DFT results

formula	symmetry	system	theory	result	expt.
AgAlSnS₄	#82	-	DD-r²SCANH with spin-orbit coupling	calculated bandgap energy 3.22 eV	-
Sr₃SiO₅	#130	-	an optimally tuned hybrid (PBE-based, with a spin-orbit correction)	calculated E_g^dir − E_g (optimally tuned hybrid) 0.03 eV	-
SrSc₂O₄	#63	-	r²SCAN+rVV10	magnetic moment per atom 0.00 μ_B/atom	-
HgZn2S3	Cc	-	r²SCAN+rVV10	density 5.57 g/cm³; energy relative to the most stable decomposition products 21 meV atom⁻¹; E_coh 2.92 eV atom⁻¹	-
Fe5Ir7	Cmmm	(201) surface	DFT-r2SCAN	E_surf 2.24 J/m²	-
Ba₃AlSb₃	#64	(100) surface plane	DFT-r2SCAN	E_surf 0.34 J/m²	-
CaZnSi₃O₈	#2	Hᵢ	derived from HSE06, and from the study of a defect (r²SCAN, against HSE06's band edges)	H⁺ formation energy at the hydrogen donor level 2.13 eV	-
GeSb₁₂O₂₀	#197	-	DFT-HSE06	calculated direct gap E_g^dir 3.76 eV	-
MgFeSiO₄ olivine	-	-	r²SCAN+U	heat of formation -2.68 eV atom⁻¹	-
Na₂LiRhH₄	#63	-	DFT-r2SCAN	density 2.76 g/cm³; energy relative to the most stable decomposition products 25 meV atom⁻¹; E_coh 2.68 eV atom⁻¹	-
Sc6CN2	C2/m	temperature: 1600	PET-MAD	maximum minus minimum axial CTE (300–1600 K, uMLIP MD) 5.7 ppm/K	-
Zr₆N	#162	(0001) surface plane	DFT-r2SCAN	E_surf 1.86 J/m²	-
GaAl₇Si₁₆O₄₀(O₂)₄	#1	-	r²SCAN+rVV10	magnetic moment per atom 0.00 μ_B/atom	-
In₁₆OsNb₁₅O₄₈	#146	-	r²SCAN+rVV10	heat of formation -2.25 eV atom⁻¹	-
AgCuCdSnSe₄	#82	-	r²SCAN+rVV10	density 5.79 g/cm³; energy relative to the most stable decomposition products 13 meV atom⁻¹; E_coh 3.27 eV atom⁻¹	-
Ce₂Ni₄AlSi₃	#115	-	DFT-r2SCAN	magnetic moment per atom 0.00 μ_B/atom	-
Zr₄BN₃	#63	-	DFT-r2SCAN	shear elastic modulus 148 GPa; E 367 GPa	-
CoSbSe	#10	(20-1) surface plane	DFT-r2SCAN	electron work function 4.97 eV	-
Tm2PbTe	I41/amd	-	r²SCAN+rVV10	cell volume per atom 28.7 A^3/atom	-
Pd₃PtAl₃Si	#146	(10-11) surface plane	DFT-r2SCAN	E_surf 1.40 J/m²	-
Pd₄Zn₃Al	#139	-	DFT-r2SCAN	magnetic moment per atom 0.00 μ_B/atom	-
La₄Bi₂S₉	#62	-	r²SCAN+rVV10	cell volume per atom 24.6 A^3/atom	-
MnNi7	Fm-3m	-	r²SCAN+rVV10	heat of formation -0.09 eV atom⁻¹	-
C	Fd-3m	-	DFT-HSE06	calculated bandgap energy 5.30 eV	band gap = 5.4 eV (diamond, 300 K)